We ran r2SCAN+rVV10 on C31H32BrN3O3 (P1) and found that its electrons per atom (filled shells, C 2p) is 2.8, its band centre from the valence band top (filled shells, C 2p) is -4.98 eV, its electrons per atom (filled shells, H 1s) is 0.7, its band centre from the valence band top (filled shells, H 1s) is -5.55 eV, its electrons per atom (filled shells, O 2p) is 4.4 and its band centre from the valence band top (filled shells, O 2p) is -3.74 eV. When WNi12Sn3 (P4/mmm) is calculated with r2SCAN, the electrons per atom (filled shells, Sn 5p) is 3.0 and the band centre from the Fermi level (filled shells, Sn 5p) is -4.78 eV.